Simulation summary

According to r²SCAN, Na2LiTlI4 [Cmmm] (+1% biaxial strain in the (010) plane) has a longest center-to-vertex distance in the Tl coordination polyhedron of 3.481 angstrom and a strain component in the direction normal to (010) of -0.579 %.
According to r²SCAN, Rb2KTlI4 [P2/m] (+1.2% uniaxial strain along [100]) has a longest center-to-vertex distance in the Tl coordination polyhedron of 3.569 angstrom and a mean ε_trans of -0.430 %.